Simulation summary

crystal  space group  case  functional  remark  result
2H-AlN  -  substitutional Pt impurity at the Al site, charge +1, 2 unpaired electrons, no free-carrier scattering, 1e20 defects/cm³, averaged over directions  PBEsol (partly with r2SCAN force constants) + T-matrix and Boltzmann transport  the same calculation in r2SCAN missed its lab check on dopants that give free carriers; leaves out scattering by the defect's spin or reorientation  κ_L (300 K, defect mass perturbation only) 111 W/(m·K)
rutile GeO2  P42/mnm  W on Ge's site, charge +1, 1 unpaired electron, no free-carrier scattering, 1e20 defects/cm³, averaged over directions  HSE06 (partly with r2SCAN force constants) + T-matrix and Boltzmann transport  the same calculation in r2SCAN missed its lab check on dopants that give free carriers; the defect's scattering is probably a little low; leaves out scattering by the defect's spin or reorientation  κ_L (300 K, defect IFC perturbation only) 49.0 W/(m·K)